Simulation summary

When a free-standing Hf0.5Zr0.5O2 slab (parent phase: non-polar orthorhombic Pbcn, orientation: (111), cation layers: 5) (indexed on a 4.9 × 5.7 × 5.2 Å cell, Hf and Zr in alternate planes, with 4 H2O taken up on each face per 48 Å² cell) is calculated with PBEsol on r2SCAN+rVV10 geometries (remark: the same calculation in r2SCAN+rVV10 missed its lab check; the bare film is only metastable), the energy change from the bare film (per H2O taken up, negative if favorable) is -1.286 eV.

We ran ωB97X-D3(BJ) on the transition state of the gas-phase protolysis BBr2OH + H2O → BBr(OH)2 + HBr (singlet path) and found that its magnitude of the imaginary frequency is 685 cm-1 and its total Hirshfeld charge on the first reactant's atoms is -0.23 e.

We ran HSE06 on r2SCAN geometries on an O atom (bonded to 1 In and 2 Ga; 2.96 Å from the defect) at an O vacancy holding one H (charge +1; as H on metal; the missing O was bonded to 2 Ga and 1 Zn; nearest metals Ga at 1.9 Å, Ga at 1.9 Å, Zn at 2.3 Å, Zn at 3.6 Å and Zn at 3.7 Å) in a-In–Ga–Zn–O with cation ratio In:Ga:Zn = 1:4:1 (remark: such values missed their lab check; a learned potential made the glass) and found that its quadrupole coupling C_Q of ¹⁷O is 5.57 MHz.

We ran PBEsol (partly with r2SCAN force constants) + T-matrix and Boltzmann transport on the Mg_i defect in AlN (neutral, averaged over directions) (remark: the same calculation in r2SCAN missed its lab check) and found that its lattice thermal conductivity at 300 K (1e17 defects/cm³) is 311 W/(m K), its lattice thermal conductivity at 300 K (1e18 defects/cm³) is 300 W/(m K), its lattice thermal conductivity at 300 K (1e19 defects/cm³) is 231 W/(m K), its lattice thermal conductivity at 300 K (1e20 defects/cm³) is 103 W/(m K) and its lattice thermal conductivity at 300 K (1e21 defects/cm³) is 34.9 W/(m K).

We ran r²SCAN on an O atom (bonded to 3 Ga; 2.61 Å from the defect) at interstitial H (charge -1; as H on metal; nearest metals Ga at 1.7 Å, Ga at 1.8 Å, Ga at 2.7 Å, Ga at 3.2 Å and Ga at 3.2 Å) in amorphous In-Ga oxide (In:Ga = 1:5) (remark: such values missed their lab check; a learned potential made the glass; usually not the lowest form at this charge) and found that its quadrupole coupling C_Q of ¹⁷O is 5.92 MHz and its field-gradient asymmetry η is 0.10.

When the reaction N2H4* → NH2NH* + H* on Ir(111) precovered with 1.2 (EtCp) per nm² (1.61 nm² cell) is calculated with harmonic transition-state theory on rev-vdW-DF2 (remark: this method missed its lab check on clean surfaces' barriers; any barrier to entering the layer is left out), the log10 of the reaction probability per collision from the gas (300 °C, if the layer doesn't block it) is 0.0.

When the reaction CH3CH2OH* → CH2CH2OH* + H* on Ru(0001) precovered with 0.6 p-cymene per nm² (1.59 nm² cell, cymene: p-cymene) is calculated with harmonic transition-state theory on rev-vdW-DF2 (remark: this method missed its lab check on clean surfaces' barriers; any barrier to entering the layer is left out), the log10 of the reaction probability per collision from the gas (300 °C, if the layer doesn't block it) is -3.1.

When the band of the symmetric W-F stretch of F bonded to W (one mode per cell) at the reacting site after the step O-H* + WF6 → O-WF5* + HF on hydroxylated monoclinic HfO2(-111) slab carrying 2.3 bridging and 2.3 terminal OH groups per square nanometer (1.3 nm² cell) is calculated with r2SCAN+rVV10 (remark: such values missed their lab check in r2SCAN+rVV10; other bonds also changed, which the equation doesn't show; the product may have lower forms), the harmonic wavenumber is 710 cm-1 and the harmonic wavenumber with D in place of H is 712 cm-1.

When a Ga atom (bonded to 4 O; 3.98 Å from the defect) at an O vacancy (charge +2; the missing O was bonded to 3 Ga; nearest metals Ga at 1.9 Å, Ga at 2.1 Å, Ga at 2.4 Å, Ga at 3.5 Å and Ga at 3.5 Å) in amorphous Ga2O3 is calculated with LAK on r2SCAN geometries (remark: such values missed their lab check; a learned potential made the glass), the quadrupole coupling C_Q of ⁷¹Ga is 13.3 MHz.

When the S_i defect in tetragonal Ta in P42/mnm (under 1 bar each of H2S and H2, if no compound forms) is calculated with r2SCAN+rVV10 on rescaled r2SCAN geometries (remark: not checked against measurements; beyond the dilute limit, so only a formal value), the log10 of the solubility in S atoms per host atom (100 °C) is 5.0, the log10 of the solubility in S atoms per host atom (400 °C) is 1.3 and the log10 of the solubility in S atoms per host atom (800 °C) is -0.3.

We ran LC-ωPBE-D3(BJ)/SMD//B3LYP-D4 on the formation of SiHF2(OSiH3) and H2SO4 from SiHF2(SiH3) and S(O)2(OH)(OOH) in aqueous solution (undissociated molecules at 1 mol/L in pure water, no explicit solvent) (remark: checked against only a few measurements) and found that its Gibbs energy of reaction at 25 °C is -566.1 kJ/mol.

We ran RPBE ΔSCF on r2SCAN+rVV10 geometries on a C atom (in C11H10Co2O5; bonded to O and Co, and to Cu of the surface; C-O 1.16 Å, C-Co 1.76 Å, C-surface Cu 2.19 Å; one of 2 alike) of the adsorbed product of the step CCTBA → CO* + C11H10Co2O5* (CCTBA dissociates at its Co-C bond) on bare Cu(111) (coverage 1.14 per nm²) (remark: its lab check passed, but had no case like this; the product may have lower forms) and found that its core-level C 1s binding energy (from the Fermi level, calibrated to one measured line) is 285.80 eV.